r²SCAN predicts that monoclinic IrPtGe$_2$(001) surface (space group P2$_1$/m) (d$_{slab}$ = 6.2 Å) has an E$_{vac}$ − E$_F$ of 4.60 eV. vdW-DF predicts that tetragonal YTaAl(100) surface (space group P4/nmm) (d$_{slab}$ = 8.1 Å) has an E$_{vac}$ − E$_F$ of 3.03 eV. PBEsol predicts that rhombohedral Ta$_5$W$_2$(0001) surface (space group R$\bar{3}$m) (d$_{slab}$ = 13.0 Å) has an E$_{vac}$ − E$_F$ of 3.84 eV. r²SCAN gives tetragonal RhAu$_2$Zn$_3$(110) surface (space group P4/mmm) (d$_{slab}$ = 6.4 Å) an E$_{vac}$ − E$_F$ of 4.74 eV. r²SCAN gives a (11$\bar{2}$0)-oriented slab of Pt$_7$Ni$_2$ (roughly 7 Å in thickness, a {211} face of the cubic parent, outermost platinum substituted with iridium) (remark: doubtful) an E$_{vac}$ − E$_F$ of 5.34 eV. vdW-DF-C09 gives rhombohedral Mg$_5$Y(10$\bar{1}$0) surface (space group R32) (d$_{slab}$ = 9.6 Å) an E$_{vac}$ − E$_F$ of 2.68 eV. PBEsol gives trigonal Mg$_6$PtAg$_2$(10$\bar{1}$0) surface (space group P$\bar{3}$m1) (d$_{slab}$ = 4.1 Å) (remark: doubtful) an E$_{vac}$ − E$_F$ of 3.41 eV. MVS gives cubic MgFeIr$_2$(110) surface (space group Fm$\bar{3}$m) (d$_{slab}$ = 6.4 Å) (remark: doubtful) an E$_{vac}$ − E$_F$ of 4.38 eV. r2SCAN+D3(BJ)-ATM predicts that the (001) surface of Ca2Pd6Ga (space group C2/m) (11.7 Å film) has an E$_{vac}$ − E$_F$ of 4.81 eV. MS1 predicts that the (110) surface of CrPd3Au (space group C2/c) (8.6 Å film) (remark: not the ground state) has an E$_{vac}$ − E$_F$ of 4.75 eV. r²SCAN predicts that cubic Nb$_3$Ga$_2$C(001) surface (space group P4$_1$32) (d$_{slab}$ = 7.0 Å) has an E$_{vac}$ − E$_F$ of 3.86 eV. LDA gives a (10$\bar{1}$0)-oriented slab of Sc$_3$Ru$_2$NiSn$_3$ (film thickness ~13 Å, plane indexed on the ordered lattice) an E$_{vac}$ − E$_F$ of 4.17 eV. r²SCAN gives cubic TiFe$_2$Al(110) surface (space group Fm$\bar{3}$m) (d$_{slab}$ = 4.1 Å) (remark: doubtful) an E$_{vac}$ − E$_F$ of 4.16 eV. HSE06 predicts that trigonal HfTiNbN$_3$(11$\bar{2}$0) surface (space group P3m1) (d$_{slab}$ = 7.7 Å) has an E$_{vac}$ − E$_F$ of 3.05 eV. LDA gives the (010) surface of MoIr2 (space group Cmcm) (14.3 Å film) an E$_{vac}$ − E$_F$ of 5.46 eV. TM predicts that trigonal WTiC$_2$(10$\bar{1}$0) surface (space group P31m) (d$_{slab}$ = 5.9 Å) has an E$_{vac}$ − E$_F$ of 5.03 eV.